DFT results

HSE06 ΔSCF on r²SCAN+rVV10 geometries predicts that a C atom (in C5H14OSbSeSi; bonded to 2 H, O and C) of the adsorbed product of the step O-Sb(OEt)2* + Se(SiMe3)2 → O-Sb(OEt)(Se(SiMe3))* + SiMe3(OEt) (earlier: Sb(OEt)3 binds at O-H and loses OEt as EtOH) on α-cristobalite SiO2(101) with 4.9 single silanols per nm² (coverage 0.61 per nm²) (remark: not checked against measurements; the product may have lower forms; less sure, as electrons probably drifted into a level that the hole pulls down) has a core-level C 1s binding-energy shift (relative to C bonded to 2 H, O and C in gaseous Sb(OEt)3) of 0.13 eV.